Simulation summary

hexagonal CeSeH in P6_3/mmc, No. 194 by MACE-MPA-0 (machine-learned potential) => formation energy -1.4 eV/atom
cubic PdCuGa2 in Fm-3m, No. 225 by vdW-DF2 => formation energy -0.1 eV/atom
cubic K2TiRuC6 in Fm-3m, No. 225 by r²SCAN => formation energy 1.5 eV/atom
monoclinic CsRbH4N2 in Pm, No. 6 by optPBE-vdW => formation energy -0.4 eV/atom
Zr2Co2FeNi in C2/m by SevenNet-0 (machine-learned potential) => formation energy -0.3 eV/atom
tetragonal MgSc2CSb in P4/mmm, No. 123 by HSE => formation energy -0.7 eV/atom
BaZnLa2O5 in Immm by MACE-MPA-0 (machine-learned potential) => formation energy -2.9 eV/atom
monoclinic In2S3 in C2/m, No. 12 by PET-OMat-S+D3(BJ) (machine-learned potential) => formation energy -0.7 eV/atom; vs observed: In2S3 (I41/amd): formation enthalpy = -356 kJ/mol
monoclinic Ni5Pt3Al2 in Pm, No. 6 by GGA-PBEsol => formation energy -0.4 eV/atom
monoclinic Zn2CdGe3As6 in C2, No. 5 by optB88-vdW => formation energy -0.1 eV/atom
Sn5SSe2Te2 in R3m by GGA-PBEsol => formation energy -0.4 eV/atom
monoclinic Y4Ge2Br3Cl in Cm, No. 8 by LDA (remark: doubtful: it includes the strain energy of another functional's geometry) => formation energy -1.7 eV/atom